Formula	Space group	Theory	E_f [eV atom⁻¹]
In₂CuAsTe₂	I4̄m2	r2SCAN+rVV10	-0.34
InZnAsSe	R3m	r2SCAN+rVV10	-0.54